Simulation summary

The (001) surface of Sr2GaSi3 (Pmm2) (ending in Ga over Si and, on the other side, ending in Sr over Si, Si, Sr and Si) was studied in DFT (r2SCAN), where its average surface formation energy equals 0.90 J/m^2 and its tensile surface stress averaged over both faces and all in-plane directions equals 1.4 N/m.
A (101)-oriented surface of Dy2Ni2Al (Immm, #71) (a half layer of Ni termination above Dy) was studied in DFT (r2SCAN), where its surface energy σ equals 1.60 J/m^2.
A vacant N site in Ba4B2ON4 (Cmce, #64) was studied in DD-RSH-CAM (remark: further charges may be stable), where its charge-state transition level (0/+) referenced to the VBM equals 3.78 eV, its charge-state transition level (0/+) under the CBM equals 1.12 eV, its charge-state transition level (-/0) referenced to the VBM equals 4.08 eV, its charge-state transition level (-/0) under the CBM equals 0.82 eV, its charge-state transition level (2-/-) referenced to the VBM equals 4.36 eV and its charge-state transition level (2-/-) under the CBM equals 0.54 eV.
Within DFT (r2SCAN), a (11-1)-oriented surface of SrCa3IrO6 (C2, #5) (Ca2O termination above O, from the bulk band edges) is found to have an electron affinity of 2.86 eV.